Calculated properties

HSE06 predicts that the B-As pair (B<sub>Ga</sub>–As<sub>Ga</sub>) in zinc-blende gallium arsenide (space group F-43m) (charge +1, spin 1/2, about Cs symmetry, nucleus: As with 4 As at 2.49 to 2.65 Å, part of the defect, 2.65 Å from the atom with the most spin) (remark: the isotropic part lacks core polarization; in a test radical the isotropic part was over 25% off the all-electron value) has an isotropic ⁷⁵As hyperfine coupling a of 2461 MHz and an axial ⁷⁵As hyperfine coupling b (A∥ = a + 2b) of -19.3 MHz.